Task: estimate the HSE06-D3(BJ)//r2SCAN+rVV10 result for the etch step (*N)2(*NH)GeF + HF(g) + H2O(g) → (*N)2GeF2···*NH2 + H2O(g) (HF adding across the Ge-N back bond (to *NH), with H2O as the proton's relay; Ge in place of the reacting Si atom) on β-Si₃N₄(0001) with NH₂ and NH coverages of 6.0 and 6.0 nm⁻² (1.50 nm² cell) (remark: not checked against measurements).
Answer: co-adsorption energy of both molecules before reaction (negative if bound) -1.17 eV, reaction energy (from the separated reactants to the separated products) 0.04 eV, reaction energy (from the separated reactants to the adsorbed products, before desorption) -0.58 eV and desorption energy of the gaseous product 0.62 eV